DFT results

* TiSi (Cmcm, #63): r²SCAN+rVV10+SOC near-Fermi-level density of states (DOS, window half-width ≈ 0.2 eV) 0.355 states/eV per atom, mean Fermi speed 3.478 10⁵ m/s
* ZnPt3 (Cmmm, #65): DFT-r2SCAN near-Fermi-level density of states (DOS, window half-width ≈ 0.2 eV) 0.672 states/eV per atom, mean Fermi speed 5.400 10⁵ m/s, isotropically averaged Drude plasma energy 7.152 eV, direction-averaged ρλ 6.560 10⁻¹⁶ Ω m²